Calculated properties

Q: What does HSE06 give for Sc3SeO2 (space group Immm, #71)?
A: The calculated band gap Eg is 0.00 eV.

Task: estimate the r2SCAN result for PtCoCaO6 (space group P312, #149).
Answer: total magnetic moment per atom 0.33 μB per atom

Task: estimate the HSE06 result for AgScBaSe3 (space group Cmcm, #63).
Answer: theoretical density 5.715 g/cc, average distance from each atom to its closest neighbor 2.727 Å, length of lattice vector a 4.165 Å, cell parameter along the b axis 14.08 Å, c lattice constant 10.45 Å and average of the 6 shortest interatomic distances from the Sc site 2.815 Å

Q: What does PBEsol give for HfLu2O5 (space group C2/c, #15)?
A: The bulk modulus is 166 GPa.

Q: What does PBEsol give for Cu3Au3Ti2ZrHf3 (space group Cmm2, #35) (under uniaxial strain of +2.4% in the [001] direction, other dimensions fixed) (remark: without LO-TO splitting)?
A: The top zone-centre optical mode is 243 cm-1.

Task: estimate the PBEsol result for Pb2AgLiCl6 (space group R3, #146) (remark: doubtful).
Answer: mh* (harmonic average over directions) 6.078 m0

Task: estimate the optPBE-vdW result for CuPd2Fe (space group P4/mmm, #123) (under uniaxial strain of +1.5% in the [001] direction).
Answer: density of states within about 0.2 eV of the Fermi energy 0.707 states/eV per atom, avg. Fermi velocity vF 4.310 10⁵ m/s, near-EF spin polarization -54.39 %, largest local magnetic moment (spin contribution) 3.000 μ_B, elastic strain energy 0.471 meV atom⁻¹ and uniaxial stress σ (positive in tension) 0.998 GPa

Task: estimate the vdW-DF3-opt1 result for ZrTl2Cl4IBr (space group Cm, #8) (under biaxial strain of +4.5% in the (001) plane).
Answer: elastic strain energy 10.07 meV atom⁻¹ and average in-plane stress (tensile positive) 1.103 GPa

Task: estimate the DD-r2SCANH result for NbTl2IO6 (space group R3m, #160).
Answer: calculated band gap Eg 4.42 eV

Task: estimate the r2SCAN result for Al3PAs2 (space group I-4m2) (at 3 GPa).
Answer: relative change in volume ΔV/V0 -3.382 %

Q: What does SOGGA give for beta-Ta2H (space group C222)?
A: The mean atomic volume is 12.6 Å3/atom.

Q: What does optB88-vdW give for CoFeMn2Y2Ge4 (space group C222, #21)?
A: The total magnetic moment per atom is 0.63 μB per atom.

Q: What does PBEsol give for CuRh2Si (space group Fm-3m, #225)?
A: The calculated band gap Eg is 0.00 eV.

Task: estimate the r2SCAN result for HfHgTe2 (space group P3m1).
Answer: density of states within about 0.2 eV of the Fermi energy 0.124 states/eV per atom

Q: What does DD-RSH-CAM give for NaLaOSe (space group P4/nmm, #129)?
A: The calculated direct band gap is 4.333 eV.

Task: estimate the MACE-MPA-0 (machine-learned potential) result for Lu3Sb2S (space group P-3m1, #164).
Answer: lowest zone-center optical phonon frequency (negative if imaginary) 59.10 cm-1

Q: What does HSE06 give for ordered Na0.5Li0.5TaS2 (space group P-3m1, #164) (under biaxial strain of -1.5% in the (0001) plane)?
A: The mean atomic volume is 16.1 Å3/atom.

Q: What does HSE03 give for InW2Si3 (space group P4mm, #99)?
A: The calculated band gap Eg is 0.00 eV.

Q: What does PET-OMAD-S (machine-learned potential) give for Sn4S5 (space group I4/m, #87) (under biaxial strain of +1.2% in the (110) plane)?
A: The elastic strain energy is 1.869 meV atom⁻¹ and the average in-plane stress (tensile positive) is 1.013 GPa.

Task: estimate the r2SCAN+D3(BJ)-ATM result for InNaCs2H6 (space group Fm-3m, #225) (remark: without LO-TO splitting).
Answer: top zone-centre optical mode 1358 cm-1

Q: What does HSE06 give for W2AgLaO8 (space group I-4, #82)?
A: The mean atomic volume is 14.3 Å3/atom.

Task: estimate the r2SCAN result for RuIn2 (space group Fddd).
Answer: θD^el 294.5 K

Task: estimate the PBEsol result for NaLiH6PtO6 (space group P3, #143) (remark: doubtful: it includes the strain energy of another functional's geometry).
Answer: E_mix (ref. Li2H6PtO6 and Na2H6PtO6, both P-3) 12.13 meV atom⁻¹

Q: What does PBEsol give for B2AsN (space group P-4m2, #115)?
A: The calculated band gap Eg is 0.00 eV.

Q: What does r2SCAN give for Mg3SeS2 (space group Cmcm, #63)?
A: The theoretical density is 3.207 g/cc, the average distance from each atom to its closest neighbor is 2.608 Å, the length of lattice vector a is 11.15 Å, the cell parameter along the b axis is 6.432 Å, the c lattice constant is 6.237 Å and the average distance from Se to its 6 nearest neighbors is 2.698 Å.

Q: What does MS-B86bl give for Ru2LaSiAs (space group I4mm, #107)?
A: The enthalpy of formation is -0.87 eV per atom.

Q: What does LDA give for Ga2AgCuSe4 (space group I-4, #82)?
A: The mean atomic volume is 22.1 Å3/atom.

Q: What does HSE06 give for HfTaV2Ge2 (space group P4mm) (remark: doubtful: it includes the strain energy of another functional's geometry)?
A: The enthalpy of formation is -0.65 eV per atom.

Task: estimate the mBEEF result for Pb5Sn3O12 (space group P1, #1) (remark: doubtful: it includes the strain energy of another functional's geometry).
Answer: E_mix (ref. Pb2O3 and Sn2O3, both P21/c) -69.48 meV atom⁻¹

In experiments on GaN (F-43m), the refractive index is 2.3 (zinc blende, infrared).
Task: estimate the HSE06+BSE result for β-GaN.
Answer: 589 nm refractive index with excitonic contributions included 2.548

Q: What does PET-MAD-S 1.6 (machine-learned potential) give for AuPbSnBr7 (space group P1, #1)?
A: The lowest zone-center optical phonon frequency (negative if imaginary) is 27.18 cm-1.

Q: What does SCAN+rVV10 give for InSbTeSSe (space group Pm, #6) (remark: doubtful: the cell and its end members may not have kept one structure)?
A: The E_mix (ref. InSbS2Se and InSbTe2Se, both P21/m) is 59.85 meV atom⁻¹.